tetragonal yttrium zinc silicide Y3Zn2Si in P4/mmm / r2SCAN meta-GGA / calculated band gap: 0.0 eV
YRuGa in P-62m / MS0 / density of states within about 0.2 eV of the Fermi energy: 0.733 states/eV per atom
orthorhombic ordered Sc0.5In0.5N in Pmmn, at 6 GPa / TPSS / V/N: 12 Å³/atom
rhombohedral F in R-3m / PBEsol+D3 / minimum optical phonon frequency ω_min at the Γ point (imaginary modes negative): 60.07 cm^-1
Pd3SeS5 in P3m1 / rVV10 (remark: doubtful) / density of states within about 0.2 eV of the Fermi energy: 0.389 states/eV per atom
CaNb2Ru3 in P4/mmm / OFR2 / density of states within about 0.2 eV of the Fermi energy: 0.446 states/eV per atom
InGa2AlP4 in P-42m / DFT (PBEsol) / V/N: 21 Å³/atom
trigonal ordered Mg0.25Zn0.75S in P3m1 / PET-OMat-S (machine-learned potential) / E_form: -1.0 eV atom⁻¹
trigonal thallium copper sulfide TlCu3S2 in P-3m1 / r2SCAN meta-GGA / V/N: 23 Å³/atom
trigonal intermetallic In4Bi in P-3m1, -0.8% uniaxial strain along [1-100] / HSE06 hybrid DFT / V/N: 28 Å³/atom
D03 Fe3Ge, -2.4% uniaxial strain along [111] / MACE-MPA-0 (machine-learned potential) / elastic strain energy: 6.794 meV/atom / uniaxial tensile stress (negative in compression): -7.782 GPa
tetragonal Cs2FeGeTe4 in I-42m / r2SCAN+rVV10 / total magnetic moment per atom: 0.5 Bohr magnetons per atom
YNi2Zn in R-3m / HSE06 hybrid DFT / E_form: -0.4 eV atom⁻¹
CuLu3Sb2Te2 in P-4m2 / r2SCAN meta-GGA / theoretical density: 6.320 g cm⁻³ / average nearest-neighbor distance ⟨dNN⟩: 2.824 Å / cell length a: 4.654 Å / c lattice constant: 13.19 Å / Lu-site bond length averaged over the 4 nearest neighbours: 2.920 Å
YFI2 in P63/mmc, +3% biaxial strain in the (11-20) plane, other dimensions held / r2SCAN+D3(BJ) / elastic strain energy: 8.585 meV/atom / mean in-plane normal stress in the tension-positive convention: 1.446 GPa
Bi2WO6 in Aea2, -0.75% uniaxial strain along [010] / DFT-LDA / calculated Eg^dir: 2.093 eV